With LDA, we obtain for full-Heusler SnNi2Nb (remark: doubtful: it includes the strain energy of another functional's geometry) a formation energy of -0.24 eV per atom.
Calculations on SnGa2Pt7 (I4/mmm, no. 139) with r²SCAN yield a volume of 16.4 Å³ per atom.